Computed values

* Mg₁₂PtIn₃ intermetallic (space group #123): PBEsol density of states within about 0.4 eV of the Fermi level 0.419 states/eV per atom
* barium iridium oxide Ba₂Ir₃O₈ (space group #12), substitutional F on the O site (site 2 of 3), 1 out of 16: r2SCAN+D3(BJ)-ATM (remark: doubtful: the average over energy may be far from the value at the Fermi level itself, and can even change the other way) density of states within about 0.4 eV of the Fermi level 0.387 states/eV per atom
* AlIn₆P₃As₄ (space group #8), neutral P-site vacancy (site 2 of 3), periodic cell with 42 atoms: r2SCAN density of states within about 0.4 eV of the Fermi level 0.356 states/eV per atom
* SrLa₂Ag₂Al₇ intermetallic (space group #12), neutral La on the Ag site, periodic cell with 36 atoms: PBEsol density of states within about 0.4 eV of the Fermi level 0.462 states/eV per atom
* CrCo₃ intermetallic (space group #123): r2SCAN+rVV10 density of states within about 0.4 eV of the Fermi level 0.908 states/eV per atom, spin polarisation near the Fermi level -25.01 %, largest spin moment on one atom 1.933 μB
* ZrPdAs (space group P31m), Al substituting for As (next to 3 Pd and 6 Zr), 1 in 9: HSE03 (remark: doubtful: the average over energy may be far from the value at the Fermi level itself, and can even change the other way) density of states within about 0.4 eV of the Fermi level 0.516 states/eV per atom
* HfPd₅In₄ intermetallic (space group #123), neutral Hf on the Pd site (site 2 of 3), periodic cell with 40 atoms: PBEsol density of states within about 0.4 eV of the Fermi level 0.436 states/eV per atom
* ZrRuAu₂ intermetallic (space group #123), neutral Au on the Ru site, periodic cell with 32 atoms: PBEsol (remark: doubtful) density of states within about 0.4 eV of the Fermi level 0.576 states/eV per atom
* Ca₄MgAg₃ intermetallic (space group #123), neutral Ag on the Mg site, periodic cell with 32 atoms: HSE06 density of states within about 0.4 eV of the Fermi level 0.616 states/eV per atom
* Y3Ag2Al7 (space group C2/m), Sn substituting for Al (6-fold site), 1 in 21: HSE06 density of states within about 0.4 eV of the Fermi level 0.267 states/eV per atom
* lanthanum iridium palladium silicide La₂Ir₃PdSi₄ (space group #115), neutral Si-site vacancy (site 1 of 3), periodic cell with 30 atoms: optB88-vdW density of states within about 0.4 eV of the Fermi level 0.664 states/eV per atom
* Sc₃Ru₂Ga intermetallic (space group #123): HISS density of states within about 0.4 eV of the Fermi level 0.349 states/eV per atom
* Au₂Ca₂PSb (space group #156), substitutional S on the Sb site, 1 out of 9: PBEsol density of states within about 0.4 eV of the Fermi level 0.295 states/eV per atom
* barium strontium ruthenium oxide Ba₂SrRuO₅ (space group #71): r2SCAN density of states within about 0.4 eV of the Fermi level 0.312 states/eV per atom, spin polarisation near the Fermi level -33.56 %, largest spin moment on one atom 0.758 μB
* PdPt₅AlIn intermetallic (space group #71): r2SCAN density of states within about 0.4 eV of the Fermi level 0.652 states/eV per atom, shear modulus (Hill average) 76.34 GPa, Young's modulus (Hill average) 205.5 GPa, energy of mixing from Pd6AlIn and Pt6AlIn in the Fm-3m structure -4.883 meV/atom, Poisson's ratio (Hill average) 0.346, longitudinal speed of sound in a polycrystal 4.437 km/s
* hafnium tantalum niobium carbide Hf₂Ta₃Nb₂C₇ (space group #166), substitutional Si on the C site (next to 3 Nb and 3 Ta), 14.3% Si-doped: HLE17 density of states within about 0.4 eV of the Fermi level 0.453 states/eV per atom
* V₃W intermetallic (space group #123): PBEsol density of states within about 0.4 eV of the Fermi level 1.315 states/eV per atom
* Cu₇In₆ intermetallic (space group #166): PBEsol density of states within about 0.4 eV of the Fermi level 0.302 states/eV per atom
* PdNiIn₄ intermetallic (space group #69), substitutional Zn on the In site, 1 out of 16: PBEsol density of states within about 0.4 eV of the Fermi level 0.447 states/eV per atom
* titanium silicide Ti₅Si₄ (space group #92), substitutional As on the Si site (site 2 of 2), 1 out of 16: PBEsol density of states within about 0.4 eV of the Fermi level 0.601 states/eV per atom
* Al₁₀As₃P₅Sb₂ (space group #6): r2SCAN density of states within about 0.4 eV of the Fermi level 0.237 states/eV per atom
* V₄CrMn intermetallic (space group #123), neutral vanadium-site vacancy (next to 1 Cr, 4 Mn and 9 V), periodic cell with 24 atoms: mBEEF density of states within about 0.4 eV of the Fermi level 1.033 states/eV per atom
* MgLa₆Sn intermetallic (space group #123): r2SCAN density of states within about 0.4 eV of the Fermi level 1.273 states/eV per atom
* InCu₂SeS₂ (space group #9): LDA density of states within about 0.4 eV of the Fermi level 0.462 states/eV per atom